Formula	Space group	Theory	Heat of formation [eV per atom]	observed
tetragonal Au$_2$InGaTe$_4$	I$\bar{4}$2m	HSE	-0.3	-
hexagonal PtAu	P6$_3$/mmc	DFT-LDA	0.1	-
CdZn3SSe3	P3m1	GGA-PBEsol	-0.6	-
CaLa2AlO	P4/mmm	LAK	-1.5	-
monoclinic Hf$_2$TiS$_5$Se	Cm	rVV10	-1.5	-
trigonal Mg$_5$HgS$_2$Te$_4$	P3m1	GGA-PBEsol	-0.9	-
trigonal Mg$_2$Zn$_4$SeTe$_5$	P3m1	PET-OMAD-S (machine-learned potential)	-0.6	-
tetragonal Ti$_2$WSi$_2$	P4/mbm	GGA-PBEsol	-0.7	-
H4NiO2Br2	C2/m	GGA-PBEsol	-0.9	-
monoclinic BaN$_2$	C2/c	r²SCAN	-0.7	formation enthalpy -41 kcal/mol (298 K)
cubic TaIrCuAl	F$\bar{4}$3m	GGA-PBEsol	-0.5	-
rhombohedral SrPd	R$\bar{3}$m	vdW-DF-C09	-0.5	-